| Formula | Symmetry | System | Functional | ⁶⁷Zn electric quadrupole coupling e²qQ/h [MHz] | N↑ − N↓ in the atom's Voronoi cell [electrons] |
|---|---|---|---|---|---|
| InGaZnO4 | P2/m | Mg on Zn's site next to Zn on Ga's site, Ga and Zn ordered in rows, charge 0, spin 1/2, about C1 symmetry, nucleus: Zn with 4 O at 1.94 to 1.99 Å, part of the defect, 2.54 Å from the atom with the most spin | PBEsol on HSE06 geometries | 6.89 | 0.029 |
| B4 zinc(II) oxide | - | vacancy on the Zn sublattice (V_{Zn}), charge 0, spin 1, about Cs symmetry, nucleus: Zn with 4 O at 1.93 to 2.01 Å, 2.01 Å from the atom with the most spin, mean of 2 alike | DD-PBE0 on HSE06 geometries | 16.9 | 0.008 |
| diamond cubic Si | Fd-3m | C on Si's site next to Zn on Si's site, charge -1, spin 1/2, about Cs symmetry, nucleus: Zn with 1 C at 2.12 Å and 3 Si at 2.42 to 2.53 Å, part of the defect, 2.51 Å from the atom with the most spin | DD-PBE0 on HSE06 geometries | 27.4 | 0.108 |